Calculated properties

formula	space group	system	method	remark	result
PtSSe	-	atomically thin sheet	BLYP	-	electron affinity 4.2 eV
Au2Ge2Sr	Cmme	As incorporated on the Ge sublattice (4-fold site), 1 out of 12	HSE	-	density of states within about 0.4 eV of the Fermi level 0.332 states/eV per atom
InScSr	P4/nmm	-	OFR2	doubtful: it includes the strain energy of another functional's geometry	energy of formation -0.4 eV/atom
PRuSrZn	P4/nmm	-	PET-OMat-S (machine-learned potential)	-	elastic constant C44 2.09 GPa; Poisson's ratio (Hill average) 0.359
BaClH5O3	P4/nmm	Lu incorporated on the Ba sublattice, 1 out of 4	r2SCAN+rVV10	-	substitution energy 3.5 eV
Mg5O6V	C2/m	-	PBEsol+DMFT	-	largest lasting moment of a d shell in the paramagnet 2.922 μB; largest instantaneous moment of a d shell 2.993 μB
As5In6P	R3	neutral As-on-P antisite, cell size N_atoms = 48	GGA-PBEsol	-	calculated gap between filled and empty levels 0.000 eV
Al2AsGaSb2	I-4m2	(100) slab, 10.6-Å-thick slab	r²SCAN	-	electron affinity 4.2 eV
ordered Hg0.6Zn0.4Se0.4Te0.6	Cm	(010) slab, 6.5-Å-thick slab	HSEsol	-	electron affinity 3.9 eV
Rb4Sr8Bi4O19F	Fmmm	-	BEEF-vdW	doubtful	largest spin moment on one atom 0.024 μB
AlAu4Mg2Sc	R-3m	-	r²SCAN	-	density of states within about 0.4 eV of the Fermi level 0.355 states/eV per atom
ordered Hf0.5Ti0.5NiSi0.75Ge0.25	Cm	-	SevenNet-l3i5 (machine-learned potential)	-	shear modulus (Hill average) 48.34 GPa; Young's modulus (Hill average) 131.3 GPa; highest zone-centre vibration of the computed cell 357.9 cm⁻¹; energy of mixing from HfTiNi2Si2 and HfTiNi2Ge2 in the R3m structure 8.046 meV/atom; Poisson's ratio (Hill average) 0.358; longitudinal speed of sound in a polycrystal 5.359 km/s
Ag2GeIn2O6	C2/m	(010) slab, 9.5-Å-thick slab	r²SCAN	-	surface energy 1.1 J/m2
double perovskite La2NiO6Ti	-	(010) slab, 5.5-Å-thick slab	WC	-	largest spin moment on one atom 1.522 μB
MoS8TiW2	Pmm2	O incorporated on the S sublattice (next to 2 Mo and 1 W), 1 out of 32	r²SCAN	doubtful: it includes the strain energy of another functional's geometry	substitution energy -1.1 eV
BaSeTe	Imm2	(100) slab, 8.7-Å-thick slab	r²SCAN	doubtful	work function 4.5 eV
Ag2GeS3	Imm2	(010) slab, 11.6-Å-thick slab	GGA-PBEsol	-	surface energy 0.2 J/m2
IrYZn4	F-43m	neutral Ir-on-Zn antisite, pure-element reservoirs, 24-atom supercell	rev-vdW-DF2	doubtful: it includes the strain energy of another functional's geometry	defect formation energy 1.0 eV
CuHfSc	-	thin (100)-oriented layer, ~8 Å thick, outermost Cu replaced by Li	GGA-PBEsol	-	mean distance to the nearest neighbour 2.800 Å; height between the outermost atoms 7.651 Å; distance from a replaced site to the nearest atom of the rest of the film 3.104 Å
C2N3VZr4	Imm2	neutral Zr-site vacancy (site 3 of 4), pure-element reservoirs, 30-atom supercell	r²SCAN	-	defect formation energy 4.0 eV
C2CaRhRu	I-4m2	(100) slab, 7.4-Å-thick slab	HSE	doubtful	work function 4.6 eV
NiAu2Zn3	-	(101) film, about 9 Å thick (on the ordered crystal's own axes), with Ag for the outermost Au	r²SCAN	-	density of states within about 0.2 eV of the Fermi level 0.313 states/eV per atom
ordered Hf0.5Zr0.5Zn2	Immm	(100) slab, 4.3-Å-thick slab	DFT-LDA	-	work function 4.5 eV
AgAsGa2Se2	I-4m2	(100) slab, 8.0-Å-thick slab	r2SCAN+D4	doubtful: the gap is so narrow that the bands may be crossed or inverted	calculated smallest direct gap 0.044 eV